Calculated properties

Formula; System; Theory; Bader effective charge of oxygen in the ground state [e]; Bader charge on core-ionised O, counting the hole's positive charge [e]; Extra electrons in the adsorbate's Bader volumes with the core hole relative to the ground state (overestimate of charge transfer)
α-cristobalite SiO2(101) with 4.9 Q³ silanols/nm²; "O atom (in a molecule with no bond to the surface; bonded to S) of intact adsorbed MeSO3H, 0.61 nm⁻² coverage"; r²SCAN on r²SCAN+rVV10 geometries; -1.31; -0.71; 0.07